Calculated properties

## indium gallium zinc oxide (R3m, rhombohedral), temperature: 300
HSE06 hybrid DFT results
lattice thermal conductivity in its best direction at 300 K by the Boltzmann equation in HSE06: 25.33 W/(m K)
mean lattice thermal conductivity with one isotope of each element at 300 K by the Boltzmann equation in HSE06: 23.20 W/(m K)
share of the heat-carrying phonons' scattering that is by four-phonon collisions at 300 K by the Boltzmann equation in HSE06: 5.1 %
free path beyond which half of the heat is carried at 300 K by the Boltzmann equation in HSE06: 132.5 nm
lattice thermal conductivity along a at 300 K by the Boltzmann equation in HSE06: 25.33 W/(m K)
lattice thermal conductivity along b at 300 K by the Boltzmann equation in HSE06: 25.33 W/(m K)

## monoclinic Bi2Te2O5(TeO3)2
r2SCANh results
energy of formation: -1.14 eV per atom